Simulation summary

1. Hf₂Si₂O₅N₂ (amorphous), reaction Si-O + NH3 → Si-NH2 + H-O of one molecule with one Si-O bond, selected typical bond: 1.65 Å, target Si coordination: 2 O and 2 N, leaving O coordination: 1 Si and 2 Hf, angles to the bond at that O: 85°, 133°: r2SCAN+rVV10 (remark: a learned potential made the glass; other bonds change too; the highest of 2 saddles; includes a lasting rearrangement of the glass; a higher saddle may lie on the way) ZPE of the transition state minus that of the free gas and the empty glass 0.07 eV
2. (101)-oriented α-cristobalite SiO₂ with 4.9 single surface silanol groups per square nanometer, etch step (*CH2)SiF3 + HF(g) + NH3(g) → *CH3 + NH3(g) + SiF4(g) (HF breaking the last Si-C back bond, with NH3 as the proton's relay), in-plane cell area of 1.63 nm²: r2SCAN+rVV10 (remark: the saddle covers only a later part of the step) zero-point correction to the barrier measured from the separated reactants 0.12 eV
3. fluorosilicate glass (SiOF) with 7% F (modelled as Si36F8O68), reaction Si-O + HBr → Si-Br + H-O of one molecule with one Si-O bond, at one 1.63 Å bond picked for a low product, with the attacked Si bonded to 4 O, and the leaving O to 2 Si at an angle of 128° to the bond: r2SCAN+rVV10 (remark: the glass is a bond-switching model; the highest of 2 saddles) ZPE of the transition state minus that of the free gas and the empty glass 0.13 eV
4. TeO₂ (amorphous), reaction Te-O + NH3 → Te-NH2 + H-O of one molecule with one Te-O bond, one scissile bond of 1.95 Å selected for a low-lying transition state, with 4 O around the target Te and 2 Te around the leaving O, whose other bond is at 134° to it: r2SCAN+rVV10 (remark: a learned potential made the glass; leaves out any barrier to the bond's final parting) ZPE of the transition state minus that of the free gas and the empty glass -0.01 eV